DFT results

| crystal | space group | theory | result |
|---|---|---|---|
| calcium iridium bromide CaIrBr6 | No. 12 | r2SCAN+rVV10 | unsigned on-site spin magnetic moment (Ir, w/ SOC) 0.30 μ_B; net spin magnetisation including spin-orbit coupling 0.59 μB per formula unit |
| intermetallic TiFePtZn | No. 216 | DFT (r2SCAN) | unsigned on-site spin magnetic moment (Ti, w/ SOC) 0.16 μ_B |